Calculated properties

With r2SCAN+rVV10, we obtain for wurtzite AlN with As on 8.33% of the anion sites (stress-free, Al48N44As4 cell) a volume per cation site of 22.20 Å³, a c/a ratio of 1.600 and a mean internal parameter u of 0.3824.
Calculations on gaseous W(PH3) (name: (phosphine)tungsten) with ωB97M-V//ωB97X-D3(BJ) (remark: not checked against measurements; includes a large, rough spin-orbit shift; a ground state's spin is unsure; the neutral has a lower form) yield a vertical ionization energy of 6.25 eV and an adiabatic ionization energy of 6.24 eV.
Calculations on Ni5Al3 in Cmmm ((001) top surface, current along [110], single crystal with fully diffuse surfaces, with the a axis shorter than b) with r2SCAN + a Boltzmann size-effect model (remark: not checked against measurements; its bulk resistivity comes from a calculation that missed its lab check) yield a square-wire resistivity at 295 K (5 nm wide) of 44.3 μΩ cm, a square-wire resistivity at 295 K (10 nm wide) of 29.6 μΩ cm and a square-wire resistivity at 295 K (20 nm wide) of 22.2 μΩ cm.
Calculations on the elementary step CHC(CF3)O* + * → CC(CF3)O* + H* on Rh(111) with harmonic transition-state theory on rev-vdW-DF2 (remark: this method missed its lab check on barriers) yield a log10 of the forward rate constant in s⁻¹ (200 °C) of 8.6, a log10 of the forward rate constant in s⁻¹ (300 °C) of 9.4, a log10 of the forward rate constant in s⁻¹ (400 °C) of 10.0 and a log10 of the backward rate constant in s⁻¹ (300 °C, per site at unit coverages) of 8.2.
Calculations on the initial uptake of bis(tert-butylimido)bis(dimethylamido)molybdenum after the inhibitor aniline (100 Pa; a full layer wherever it stays) on pristine TiN(100) against an amorphous Al2O3 surface carrying 7.2 OH groups per nm² (precursor pressure of 10 Pa) with transition-state theory on optB88-vdW//r2SCAN+rVV10 (no better than guessing on published processes) (remark: r2SCAN+rVV10 missed its lab check on sticking probabilities; first steps on ideal surfaces, not a film's selectivity; one patch of a glass that a learned potential made; the slab has a lower form; this approach missed its lab check on selectivity; uptake on TiN(100) may be too low) yield a log10 of the uptake rate on TiN(100) over that on Al2O3 (150 °C) of -66.1.
With PBEsol ΔSCF on HSE06 geometries, we obtain for an As atom (bonded to 4 Ga at 2.45 to 2.46 Å; 2.1 Å into the GaAs from the interface) in a stack of In0.5Ga0.5P grown pseudomorphically on GaAs(001) (remark: atoms' shifts narrowly missed their lab check; one small model of the interface; the alloy is an ordered stand-in) a core-level As 3d binding-energy shift (relative to the mean line inside the GaAs) of 0.00 eV, an initial-state part of the As 3d shift (relative to the mean line inside the GaAs) of -0.01 eV and a final-state (screening) part of the As 3d shift (relative to the mean line inside the GaAs) of 0.01 eV.
With hybrid DFT (HSE06), we obtain for substitutional Ni on the Hf site in freestanding 1T-HfS2 monolayer (remark: a hybrid suits the metal reservoir poorly; not checked against measurements) a formation energy when neutral (from fcc Ni and hcp Hf) of 5.76 eV.
Calculations on a shorted capacitor of tetragonal (P4mm) BaTiO3 (001) between SrO-ended SrRuO3(001) electrodes (13 cation planes thick, ending in TiO2, cubic perovskite SrRuO3 strained to fit the film, abrupt single-domain model, at the interface that the polarization points toward) with r2SCAN+rVV10 (remark: not checked against measurements) yield an areal density of contacts from the film's Ti to the electrode's O of 6.4 per nm², a shortest length of contacts from the film's Ti to the electrode's O of 1.86 Å, a mean length of contacts from the film's Ti to the electrode's O of 1.86 Å, an areal density of contacts from the film's O to the electrode's Sr of 25.4 per nm², a shortest length of contacts from the film's O to the electrode's Sr of 2.78 Å and a mean length of contacts from the film's O to the electrode's Sr of 2.78 Å.
With DFT (r2SCAN), we obtain for a Ga atom (bonded to 4 O; 2.35 Å from the defect) at an O vacancy holding two H (charge +2; as one H on metal and a hydroxyl; the missing O was bonded to 3 Ga; nearest metals Ga at 1.6 Å, Ga at 2.1 Å, Ga at 2.7 Å, Ga at 2.9 Å and In at 3.4 Å) in amorphous InGaZnO4 (cooled at 3 K/ps) (remark: such values missed their lab check; a learned potential made the glass; includes a lasting rearrangement of the glass; the sign means little, as η is near 1) a quadrupole coupling C_Q of ⁷¹Ga of -21.1 MHz and a field-gradient asymmetry η of 0.97.
With rev-vdW-DF2//PBE0-D3(BJ), we obtain for the gas-phase reaction SiBr2(CH3)2 → SiBr(CH2)(CH3) + HBr (remark: the same calculation in ωB97M-V missed its lab check on main-group barriers; the saddle lies below the separated products) an activation enthalpy at 298 K (one step) of 271.9 kJ/mol.
Calculations on atomic chlorine adsorbed on L12-structured Al3Li(111) at one atom per cell (simulation cell covering 111 Å² of surface) with DFT (r2SCAN) (remark: not checked against measurements) yield a fraction of reflected electrons that keep their in-plane wavevector of 0.85 and a fraction of electrons reflected into another band of 0.38.
Calculations on a 4-atom Ir cluster on monolayer WSe2 (lowest flat-lying form) with r2SCAN+rVV10 yield a shortest Ir-Ir distance within the cluster of 2.43 Å, a shortest distance to a surface Se atom of 2.30 Å, a net Bader charge on the cluster of -0.12 e, a net Hirshfeld spin moment on the cluster of 3.6 μB and an adhesion energy against the free cluster frozen in this shape (positive if bound) of 3.20 eV.
Calculations on a silicon–nitrogen divacancy (V_Si–V_N) in beta-silicon nitride in P6_3/m, hexagonal (N site with 3 Si ligands, mean bond length 1.74 Å, net spin moment 1 μB when the charge is 0 and 0 μB when it is -1, metastable geometry at charge 0) with HISS (remark: this method missed its lab check) yield a transition level above valence band (0/-1) of 1.74 eV and a transition level below conduction band (0/-1) of 4.89 eV.
With LDA on r2SCAN+rVV10 geometries, we obtain for an unsupported 6-cation-layer (100) slab cleaved from ferroelectric o-HfO2 (Pca21) (polar axis c, 1×2 cell, bare, doped with 2 Gd for Hf and 1 O vacancy per 51 Å² cell, dopants in the middle layers) (remark: not checked against measurements; the doped film is only metastable) a solution energy (taking up bixbyite Gd2O3 and giving off monoclinic HfO2) of 0.584 eV per Gd and a magnitude of the change on doping in the vacuum-level step of 0.39 eV.
Calculations on the reaction Si-N + H2O → Si-OH + H-N of one molecule with one Si-N bond in amorphous SiOCN with 11 at.% H (Si40O40N18C10H14 model) (one representative bond, r = 1.73 Å, attacked atom Si (neighbors O ×2, N ×1, C ×1), leaving atom N (neighbors Si ×3, angles to the bond 116°/118°)) with PBE0-D3(BJ) on r2SCAN+rVV10 geometries (remark: the glass is a bond-switching model) yield a theoretical gap of the cell at Γ (before the molecule comes) of 6.46 eV and a theoretical gap of the cell at Γ (with the molecule beside it, before it reacts) of 6.41 eV.
Calculations on a substitutional Ir impurity at the Al site (Ir_Al) in alpha-alumina in R-3c, rhombohedral (N↑ − N↓ equivalent to 0 μB at q = 0 and 1 μB at q = -1) with hybrid DFT (HSE06) (remark: such values missed their lab check) yield a relaxation energy (charge 0, from the geometry of charge -1) of 1.84 eV, a Huang Rhys factor (charge 0, from the geometry of charge -1) of 26, an effective phonon energy (charge 0, along the 0/-1 configuration coordinate) of 65 meV, a relaxation energy (charge -1, from the geometry of charge 0) of 1.80 eV, a Huang Rhys factor (charge -1, from the geometry of charge 0) of 28 and an effective phonon energy (charge -1, along the 0/-1 configuration coordinate) of 57 meV.